DFT results

According to RPBE//r2SCAN+rVV10, the reaction Hf* + 4 F* + 3 HCl(g) → Hf vacancy + HfFCl3(g) + 3 HF(g) at a top Hf atom (originally bonded to 6 F) on HfF4 surface with (100) orientation (1.52 nm² slab cell) (remark: r2SCAN+rVV10 missed its lab check on which materials etch) has an overall energy of reaction per atom etched of 1.47 eV. According to rev-vdW-DF2//r2SCAN+rVV10, the reaction Al* + 3 CH3COOH(g) → Al vacancy holding 3 H + Al(CH3COO)3(g) at a top Al atom (originally bonded to 3 O) on bare alpha-Al2O3(0001) (1.37 nm² slab cell) (remark: r2SCAN+rVV10 missed its lab check on which materials etch) has an overall energy of reaction per atom etched of -2.13 eV. According to RPBE//r2SCAN+rVV10, the reaction Al* + 3 F* + PMe3(g) → Al vacancy + AlF3(PMe3)(g) at a top Al atom (originally bonded to 5 F) on (11-20) facet of α-AlF3 (1.39 nm² slab cell) (remark: not checked against measurements) has an overall energy of reaction per atom etched of 0.92 eV. According to rev-vdW-DF2//r2SCAN+rVV10, the etch reaction NiCl2(s) + 2 CNCH3(g) → NiCl2(CNCH3)2(g) of bulk NiCl2 (space group R-3m) (remark: only r2SCAN+rVV10 has a lab check's verdict; another spin state is close in energy) has an overall energy of reaction per atom etched of -1.05 eV. According to ωB97M-V//r2SCAN+rVV10, the etch reaction MgF2(s) + 2 H2(g) → MgH2(g) + 2 HF(g) of bulk MgF2 crystal (space group P42/mnm) (remark: only r2SCAN+rVV10 has a lab check's verdict) has an overall energy of reaction per atom etched of 7.44 eV. According to HSE06-D3(BJ)//r2SCAN+rVV10, the reaction Hf* + 4 F* + Hacnac(g) → Hf vacancy + HfF3(acnac)(g) + HF(g) (acnac = 4-iminopent-2-en-2-olate) at a top Hf atom (originally bonded to 6 F) on HfF4 surface with (100) orientation (1.52 nm² slab cell) (remark: r2SCAN+rVV10 missed its lab check on which materials etch) has an overall energy of reaction per atom etched of 2.97 eV. At the RPBE//r2SCAN+rVV10 level, the reaction Ga* + 3 F* + Hacac(g) → Ga vacancy + GaF2(acac)(g) + HF(g) at a top Ga atom (originally bonded to 5 F) on 5-fold site on the GaF3(01-12) surface (2.01 nm² slab cell) (remark: r2SCAN+rVV10 missed its lab check on which materials etch) shows an overall energy of reaction per atom etched of 1.55 eV. According to r2SCAN+rVV10, the reaction In* + 3 HCl(g) + PMe3(g) → In vacancy holding 3 H + InCl3(PMe3)(g) at a top In atom (originally bonded to 5 O) on clean (111) surface of bixbyite In2O3 (1.78 nm² slab cell) (remark: not checked against measurements; the last uptake includes an O atom's return to its site) has an overall energy of reaction per atom etched of -2.90 eV. According to r2SCAN+rVV10, the reaction Zr* + 4 F* + Hhfac(g) → Zr vacancy + ZrF3(hfac)(g) + HF(g) at a top Zr atom (originally bonded to 6 F) on (100) crystal plane of beta-phase ZrF4, as a surface (1.54 nm² slab cell) (remark: this method missed its lab check on which materials etch) has an overall energy of reaction per atom etched of 3.36 eV. According to ωB97M-V//r2SCAN+rVV10, the reaction Hf* + 4 F* + 3 C2H6(g) → Hf vacancy + HfF(C2H5)3(g) + 3 HF(g) at a top Hf atom (originally bonded to 5 F and 1 O) on amorphous HfO2 surface with an F coverage of 6.7 nm⁻² (1.19 nm² slab cell) (remark: r2SCAN+rVV10 missed its lab check on which materials etch; one patch of a glass that a learned potential made; the surface is metastable, as it has a lower form) has an overall energy of reaction per atom etched of 11.81 eV. At the RPBE//r2SCAN+rVV10 level, the reaction Sn* + 4 F* + CH4(g) → Sn vacancy + SnF3(CH3)(g) + HF(g) at a top Sn atom (originally bonded to 5 O and 1 F) on fluorinated rutile SnO2(110) surface with F coverage of 9.3 nm⁻² (1.29 nm² slab cell) (remark: r2SCAN+rVV10 missed its lab check on which materials etch; sensitive to the slab's thickness) shows an overall energy of reaction per atom etched of 2.94 eV. At the HSE06-D3(BJ)//r2SCAN+rVV10 level, the etch reaction ScF3(s) + 2 HBr(g) → ScFBr2(g) + 2 HF(g) of bulk ScF3 crystal (space group Pm-3m) (remark: only r2SCAN+rVV10 has a lab check's verdict) shows an overall energy of reaction per atom etched of 3.74 eV. At the ωB97M-V//r2SCAN+rVV10 level, the reaction Zn* + 2 HCl(g) + 2 N2H4(g) → Zn vacancy holding 2 H + ZnCl2(N2H4)2(g) at a top Zn atom (originally bonded to 3 O) on bare wurtzite ZnO(10-10) (1.34 nm² cell) (remark: not checked against measurements; the last uptake includes an O atom's return to its site) shows an overall energy of reaction per atom etched of -3.25 eV. According to r2SCAN+rVV10, the reaction Ga* + 3 F* + 3 SiBr4(g) → Ga vacancy + GaBr3(g) + 3 SiFBr3(g) at a top Ga atom (originally bonded to 3 F and 2 O) on fluorinated (010)-oriented beta-phase Ga2O3, fluorine areal density 11.6×10¹⁴ cm⁻² (1.37 nm² slab cell) (remark: this method missed its lab check on which materials etch; the surface is metastable, as it has a lower form) has an overall energy of reaction per atom etched of 1.76 eV. At the RPBE//r2SCAN+rVV10 level, the etch reaction LaF3(s) + 3 CH4(g) → La(CH3)3(g) + 3 HF(g) of bulk LaF3 crystal (space group P-3c1) (remark: only r2SCAN+rVV10 has a lab check's verdict) shows an overall energy of reaction per atom etched of 10.76 eV. According to ωB97M-V//r2SCAN+rVV10, the reaction Hf* + 4 Hacac(g) → Hf vacancy holding 4 H + Hf(acac)4(g) at a top Hf atom (originally bonded to 6 O) on bare monoclinic HfO2(-111) (1.31 nm² cell) (remark: r2SCAN+rVV10 missed its lab check on which materials etch) has an overall energy of reaction per atom etched of -2.66 eV.